[r2SCAN+rVV10] α-cristobalite SiO2(101) with 4.9 single silanols per nm², loss peak (mostly the O-H stretch of hydrogen-bonded OH bonded to Si; the lower in wavenumber of 2 such) in the infrared difference spectrum (after less before, reacting groups only, field normal to the surface, 20 cm-1 line width) of the step Hf-O-H* + GaMe3 → Hf-O-GaMe2* + CH4 (earlier: HfCl4 binds at O-H and loses Cl as HCl, then H2O replaces the grafted group's Cl with OH, releasing HCl (three times)), 1.6 nm² cell (remark: not checked against measurements; the product may have lower forms): IR intensity loss per cell (equivalent single line of the same peak height) = 67 km/mol
[r2SCAN+rVV10] bare Rh(111) surface, loss peak (mostly the symmetric C-H stretch of CH3 bonded to O) in the infrared difference spectrum (after less before, reacting groups only, field normal to the surface, 20 cm-1 line width) of the step OMe* → O* + CH3* (earlier: OMe is adsorbed alone), cell area 1.0 nm² (remark: not checked against measurements; the product may have lower forms): IR intensity loss per cell (equivalent single line of the same peak height) = 21 km/mol
[r2SCAN+rVV10] (2×1)-reconstructed Si(001) with all other surface sites left bare, loss peak (mostly the Si-H stretch of SiH bonded to Ge and two Si) in the infrared difference spectrum (after less before, reacting groups only, field normal to the surface, 20 cm-1 line width) of the step H* + Cl* → HCl(g) (at the two atoms of one dimer (Si-H and Ge-Cl)), cell area 2.4 nm² (remark: not checked against measurements; the product may have lower forms): IR intensity loss per cell (equivalent single line of the same peak height) = 10 km/mol
[r2SCAN+rVV10] hydroxylated (0001) surface of α-Al₂O₃ at a bridging OH coverage of 15.3 nm⁻², loss peak (mostly the antisymmetric C-H stretch of CH3 bonded to Si) in the infrared difference spectrum (after less before, reacting groups only, field normal to the surface, 20 cm-1 line width) of the step O-SiMe3* + TiCl4 → O-TiCl3* + SiMe3Cl (earlier: SiMe3(NMe2) binds at O-H and loses NMe2 as HNMe2), cell area 1.4 nm² (remark: not checked against measurements; the product may have lower forms): IR intensity loss per cell (equivalent single line of the same peak height) = 30 km/mol